GaS, neutral point defect Va_Ga in a sheet, 36-atom cell, Ga-rich / GGA-PBE / formation energy 3.48 eV
HfSTe, neutral point defect Va_Te in a sheet, under +2% of biaxial strain in its plane, 36-atom cell, from the pure elements / GGA-PBEsol (remark: doubtful: it includes the strain energy of another functional's geometry) / formation energy 2.41 eV